Computed values

compound & symmetry & system & method & remark & result \\
\hline
Si & Fd-3m & Mn on Si's site at the 90° Shockley partial, Burgers vector 1/6⟨112⟩, line along ⟨110⟩, glide plane (111), core structure: glide set, with the single-period reconstruction, one defect per 15.4 Å of line & HSE06 on r²SCAN geometries & the same calculation in r2SCAN missed its lab check & Eb to the dislocation (Eb > 0 attractive), EF − E_VBM = 0.1 eV 1.37 eV; Eb to the dislocation (Eb > 0 attractive), EF − E_VBM = 0.98 eV 1.50 eV \\
aqueous cleavage of the Si-As bond of SiH2(OH)-AsH2 (a cluster model of arsenic-doped silicon) by water (helped by NH3) & - & 3 extra explicit H2O, [etchant] = 1 M, associative pathway & LC-ωPBE-D3(BJ)/SMD//B3LYP-D4 & this method missed its lab check & ΔG‡(25 °C, largest rise from reactants or any earlier minimum) 46.6 kJ/mol; log10 of the reaction rate per bond in 1/s from the Eyring equation at 25 °C with 1 M etchant 4.6 \\
orthorhombic antipolar HfO2 (space group No. 61, Pbca) containing yttrium on 12.5% and tungsten on 6.25% of its cation sites & - & relaxed lattice parameters and positions (zero stress), one Hf26Y4W2O64 SQS, no configurational averaging & r²SCAN+rVV10 & - & volume per cation 33.44 Å3 \\
o-HfO2 & Pca21 & Al-vacancy pair (Al_Hf–V_O), charge 0, spin 1/2, on the O site with 4 Hf at a mean 2.18 Å, about C1 symmetry, nucleus: O with 4 Hf at 2.12 to 2.32 Å, 4.12 Å from the atom with the most spin & HSE & the electron may be partly the host's own & smallest-magnitude principal value of the ¹⁷O hyperfine tensor -5.14 MHz; ¹⁷O principal hyperfine coupling constant (middle by magnitude) -5.31 MHz; principal component of A(¹⁷O) with the largest absolute value -14.4 MHz; core contribution to the ¹⁷O Fermi contact term 1.67 MHz \\
N vacancy near the Si2N2O-on-Si(001) interface after O addition to the defect & - & d_int = 0.2 Å (in Si, from interface #1) & HSE & one site in one model; shallow levels aren't counted & energetically favored charge state with EF at the VBM of silicon 1 e; q(EF = EC), Si 0.00 e \\
single V atom on freestanding 1H-MoTe2 monolayer with one Te vacancy in the top Te layer & - & TS for passing through the sheet & r²SCAN+rVV10 & the top is a crossing of two electronic states & out-of-plane position relative to the sheet center plane -3.18 angstrom; atoms-in-molecules (AIM) charge on V 0.88 e; Hirshfeld atomic spin moment, V 3.15 Bohr magnetons; total magnetisation 3 Bohr magnetons; shortest V–Te distance d_min 2.65 angstrom; shortest V–Mo distance d_min 3.09 angstrom \\
(CH3)3CN ligand loss, Mo((CH3)3CN)2(N(CH3)2)2(ads) → Mo((CH3)3CN)(N(CH3)2)2(ads) + (CH3)3CN(ads), on Mo(110) with 11.4 Si atoms/nm² preadsorbed & - & A = 1.75 nm² & harmonic transition-state theory on rev-vdW-DF2 & this method missed its lab check on clean surfaces' barriers; the surface itself rearranges; may be too fast, as any rise to the separated fragments isn't counted & log10 k_fwd (s⁻¹) at 200 °C 4.2; log10 k_fwd (s⁻¹) at 300 °C 5.8; log10 k_fwd (s⁻¹) at 400 °C 6.9; log10 of the fraction of gas-phase collisions with the surface that lead to reaction at 300 °C 0.0 \\
amorphous oxide with a metal composition of In:Ga:Zn = 2:1:3 & - & Ga atom (bonded to 4 O; 3.53 Å from the defect) at an O vacancy (charge +2; the missing O was bonded to 1 Ga and 3 Zn; nearest metals Zn at 2.3 Å, Zn at 2.4 Å, Zn at 2.6 Å, Ga at 3.0 Å and Zn at 3.4 Å) & HSE06 on r²SCAN geometries & such values missed their lab check; a learned potential made the glass & ⁷¹Ga quadrupolar coupling constant C_Q 6.2 MHz \\
amorphous oxide with a metal composition of In:Ga:Zn = 3:2:1 & - & O atom (bonded to 2 In and 1 Ga; 3.36 Å from the defect) at an O vacancy holding two H (charge 0; as two H on metals; the missing O was bonded to 2 In, 1 Ga and 1 Zn; nearest metals Zn at 1.7 Å, Ga at 2.0 Å, In at 2.8 Å, In at 2.8 Å and In at 3.2 Å) & r²SCAN & not checked against measurements; a learned potential made the glass; includes a lasting rearrangement of the glass; with the core hole its sign may differ & initial-state O 1s core-level binding energy shift relative to the O average in the defect-free film 0.18 eV; initial-state ΔBE(O 1s) vs. the same atom without the defect 0.10 eV \\
freestanding Hf0.5Zr0.5O2 membrane with (011) faces and 8 cation layers, derived from the polar oIII polymorph (Pca2_1) & - & spontaneous polarization along c, Hf and Zr ordered in alternate planes, 1 × (3 O substituted by 2 N) on both faces per 37 Å² & one-shot HSE06 on r²SCAN+rVV10 orbitals and geometries & not checked against measurements; includes the effect of the field from its faces' net charge; the bare film is only metastable & substitution energy relative to the bare film per 3 O replaced with 2 N, with NH3 as reactant and H2O as product (negative if favourable) 3.651 eV \\
zinc-blende GaAs & F-43m & S on As's site next to interstitial H, net spin 0 μB at charge +2 and 1 μB at charge +1, in a metastable form at charge +1 & DD-r²SCAN & one charge is never the lowest (negative U); the pair isn't bound at some charges; such values missed their lab check & vertical emission energy for radiative electron capture at charge state +2 0.15 eV; vertical defect-to-conduction-band transition energy, initial charge +1 0.88 eV; vertical emission energy for radiative hole capture at charge state +1 0.47 eV; vertical excitation energy from the VBM to the defect level, initial charge state +2 1.20 eV \\
4H-SiC & - & B-Mg pair (B_C–Mg_Si), 4H polytype, Si(h) and C(k) sites, q = 0, S = 1/2, ~C1 & r²SCAN on HSE06 geometries & this charge is never the stable one & total spin population on the B atoms 0.02 electrons; total spin population on the C atoms 0.92 electrons; total spin population on the Mg atoms 0.04 electrons; total spin population on the Si atoms 0.03 electrons \\
Ge–Si bond cleavage in GeH(OH)2-SiH3 (a cluster model of SiGe) by NH2O⁻ in aqueous solution & - & 3 extra explicit H2O, [etchant] = 1 M, associative pathway & ωB97M-V/SMD//B3LYP-D4 & this method missed its lab check & electronic energy of the product complex relative to the isolated reactants -77.4 kJ/mol \\
strontium-doped tetragonal ZrO2 (space group P42/nmc) with Sr on 6.25% of its cation sites and compensating vacancies on 3.12% of its O sites & - & εxx = εyy = 0% referred to the polar phase's (111) plane, this phase's own lowest-energy orientation, one SQS realization, Zr30Sr2O62 & HSE06 on r²SCAN+rVV10 geometries & not checked against measurements & highest occupied energy level vs. that of the ferroelectric Pca2_1 film, aligned on the anions -0.09 eV; conduction-band offset relative to the polar Pca21 film (anion-aligned) 0.53 eV \\
4-layer GaS stack in AbbA BccB CaaC BccB stacking order & - & anion positions in capital letters, lowest atomic plane first & DFT-LDA & not checked against measurements; the LDA lacks long-range dispersion & interlayer binding energy per van der Waals gap 8.47 meV Å⁻² \\
(-111) facet of HfF4 & - & reaction Hf(CH3)* + 3 F* → Hf vacancy + HfF3(CH3)(g) at a top Hf atom (originally bonded to 6 F), cell area 1.78 nm² & ωB97M-V//r²SCAN+rVV10 & not checked against measurements & desorption energy of the etching product 2.83 eV \\
gas-phase abstraction Ru(cod)(CO)3 + H → Ru(cyclo[CH2CH2CHCHCH2CHCHCH])(CO)3 + H2 & - & cod: 1,5-cyclooctadiene & PW6B95-D3(BJ)//ωB97X-D3(BJ) & the same calculation in ωB97M-V missed its lab check on activation energies & doublet TS enthalpy relative to isolated reactants (T = 298 K) 1.6 kJ/mol \\
Al3InP4 & P-43m & Mo replacing Al (Mo_Al), ordered alloy & DD-RSH-CAM & - & max. stable charge state q 1 e; lowest stable charge state q -1 e \\
interstitial O near the interface of amorphous HfO2 on amorphous SiO2 & - & 3.4 Å into the amorphous HfO2 from interface 2, bonded to 2 O at charge +2, bonded to 4 Hf at charge -2 & HSE & one site in one model; a metastable level; this method missed its lab check & (0/-1) charge transition level above the VBM of amorphous HfO2 2.67 eV; trap depth below the conduction band of amorphous HfO2, 0/-1 transition 2.88 eV; (0/-1) charge transition level above the VBM of amorphous SiO2 3.20 eV; trap depth below the conduction band of amorphous SiO2, 0/-1 transition 4.28 eV \\
amorphous In-Zn-O with In:Zn = 5:1 & - & O atom (neighbours In at 2.10 Å (which has 6 O), In at 2.15 Å (5 O), In at 2.15 Å (6 O), In at 2.34 Å (6 O)), defect-free, melt-quenched sample 4, broadened by 1 eV, energy scale aligned to the experimental peak of ZnO & r²SCAN with half a core hole & not checked against measurements; a learned potential made the glass & maximum cross-section σ_max of the 1st of 2 O K-edge absorption peaks 1.29 Mb; σ_peak (O K-edge, 2nd of 2 peaks) 0.94 Mb \\
two GaSe-type Ga2SeTe layers, Te-Ga-Ga-Se (from the bottom) on Se-Ga-Ga-Te (from the bottom), AbbA CbbC stacked & - & anion positions in capital letters, lowest atomic plane first & HSE06-D3(BJ) on r²SCAN+rVV10 geometries & not checked against measurements; sensitive to the layer spacing, which this method didn't relax & energy relative to AbbA BaaB stacking 9.24 meV per unit cell \\
N2H4(a) → NH2NH(a) + H(a) on Ru(0001) precovered with 1.3 2,4-dimethylpentadienyl/nm² & - & 1.59 nm² cell, dmpd: 2,4-dimethylpentadienyl & optB88-vdW//rev-vdW-DF2 & not checked against measurements & energy change of the surface reaction, each species adsorbed on its own -0.65 eV \\
SiF3-H Si-H oxidation by H2O2 with NH3, aqueous & - & explicit solvation +3 H2O, 1 M etchant, components pre-bound, alternative to the lowest path located, stepwise oxidation & ωB97M-V/SMD//B3LYP-D4 & this method missed its lab check; rough, as a constrained structure stands in for a saddle; probably too high, as this functional overestimates saddles with a long O-O bond & ΔG‡(25 °C, largest rise from reactants or any earlier minimum) 89.6 kJ/mol \\
amorphous SiO2 with 4.1 OH groups/nm² & - & Br atom (in AlBr; bonded to Al) of the adsorbed product of the step O-H* + O-AlBr2* → (O)2AlBr* + HBr (earlier: AlBr3 monomer binds at O-H and loses Br as HBr), adsorbate coverage of 0.69 per nm² & r²SCAN on r²SCAN+rVV10 geometries & one small patch, and a learned potential made the glass; the surface is metastable, as it has a lower form; the product may have lower forms & atoms-in-molecules (AIM) charge on Br in the ground state -0.77 e; Br Bader charge (core-hole state, incl. hole charge) 0.07 e; Bader electron gain ΔN of the adsorbate in response to core ionization (overestimates the transferred charge) 0.15 \\